DFT results

* CCH2OH adsorbed on Co(0001): r2SCAN+rVV10//rev-vdW-DF2 (remark: the same calculation in rev-vdW-DF2 missed its lab check) formation energy taking CH₄(g), H₂O(g) and H₂(g) as reference states 2.83 eV
* CHCCC adsorbed on the Ru(101̄5) surface: rev-vdW-DF2 (remark: this method missed its lab check) ΔE_form (ref. CH₄(g) and H₂(g)) 4.49 eV
* CHCHCHCHCH adsorbed on the Al/Rh termination of RhAl(110): optB88-vdW//rev-vdW-DF2 (remark: the same calculation in rev-vdW-DF2 missed its lab check) ΔE_form (ref. CH₄(g) and H₂(g)) 5.88 eV
* hydrogen interstitial in melt-quenched amorphous InGaZnO₄ (270 K/ps), site-averaged, Fermi level at the conduction band minimum (n-type limit), ½H₂ reference: DFT-HSE06 (remark: a learned potential made the glass; not checked against measurements) formation energy in charge state +1 -0.69 eV, E_f (q = -1, hydride only at q = -1) 0.89 eV
* SiH₃SiH₂ adsorbed on the Rh(111) surface with 1.3 preadsorbed acetylacetonate ligands per nm², 1.57 nm² cell, acac: acetylacetonate: rev-vdW-DF2 (remark: this method missed its lab check on clean surfaces) ΔE_form (ref. SiH₄(g) and H₂(g)) 1.39 eV
* F_O defect in a-In-Ga-Zn-O with a cation ratio of In:Ga:Zn = 4:2:3, O site, pre-defect bonds to In of 2.07/2.10/2.17 Å, EF = EC, vs. ½F₂ and ½O₂: DFT-r2SCAN (remark: a learned potential made the glass; not checked against measurements; one site in one model) formation energy in charge state +1 -1.59 eV
* interstitial O in amorphous In-Ga oxide (In:Ga = 2:1), mean over sites, Fermi level at the conduction band minimum, against ½O2: HSE06 (relaxed in HSE06) (remark: a learned potential made the glass; not checked against measurements, and a related check on crystals missed) formation energy in charge state 0 1.00 eV, formation energy in charge state -1 0.69 eV, formation energy in charge state -2 -0.61 eV
* SiH3SiH2 adsorbed on Mo(111): RPBE//rev-vdW-DF2 (remark: the same calculation in rev-vdW-DF2 missed its lab check; some starts fell apart, so it may be short-lived) ΔE_form (ref. SiH₄(g) and H₂(g)) -2.09 eV